Simulation summary

| formula | space group | case | theory | remark | calculated band gap [eV] |
|---|---|---|---|---|---|
| InSnBi | I4mm, No. 107 | - | SCAN+rVV10 | doubtful: it relaxed to a cell whose proportions differ from the given one's by over 8% | 0.00 |
| HfPt7 | Fm-3m | - | DFT (PBEsol) | - | 0.00 |
| TaTi<sub>4</sub>S<sub>7</sub>Se<sub>3</sub> | P3m1, No. 156 | keeping the TaSn<sub>4</sub>S<sub>7</sub>Se<sub>3</sub> lattice | r2SCAN+D3(BJ) | - | 0.00 |
| Sr<sub>2</sub>CaGa<sub>2</sub>As<sub>4</sub> | C2/m, No. 12 | under biaxial strain of -3.6% in the (001) plane, other dimensions fixed | HSE06 hybrid DFT | - | 0.48 |